DFT results

Task: estimate the r²SCAN+rVV10 result for EtCOOH adsorbed on fluorinated α-Al2O3(0001), with 15.3 bridging F per nm² (coverage 0.73 per nm², intact).
Answer: net QTAIM charge of the adsorbate 0.02 e and adsorption-induced change in vacuum level, ΔE_vac -0.09 eV

Q: What does r²SCAN+rVV10//rev-vdW-DF2 give for the dissociation of Al(N(CH₃)₂)F* into AlF* and N(CH₃)₂* on Al/Rh-terminated RhAl(110) (remark: the same calculation in rev-vdW-DF2 missed its lab check)?
A: The intrinsic activation energy of the surface step, from the adsorbed reactant is 0.59 eV.

Task: estimate the HSE06 hybrid DFT result for the (V_Si + C_Si) complex in silicon (Si) (in its lowest form at each charge).
Answer: change in charged-state formation energy at EF = VBM, q = -1, hydrostatic ΔV/V = -1.5% -316 meV, change in charged-state formation energy at EF = VBM, q = -1, hydrostatic ΔV/V = +1.5% 284 meV, ΔEf at -2% biaxial strain in the (001) plane, lowest-energy defect orientation, q = -1, EF = E_VBM -903 meV, ΔEf at +2% biaxial strain in the (001) plane, lowest-energy defect orientation, q = -1, EF = E_VBM 158 meV, formation energy at -1% strain under [110] uniaxial stress relative to the unstrained crystal, charge state -1, energetically most favourable orientation, Fermi level at the valence band maximum -391 meV and formation energy at +1% strain under [110] uniaxial stress relative to the unstrained crystal, charge state -1, energetically most favourable orientation, Fermi level at the valence band maximum -24 meV

Task: estimate the r²SCAN ΔSCF on r²SCAN+rVV10 geometries result for an O atom (bonded to H and C, and to Ir of the surface) of intact adsorbed MeOH on Ir(111) (clean surface) (coverage 0.98 per nm²).
Answer: O 1s BE (vs. EF, one-point calibration to experiment) 532.93 eV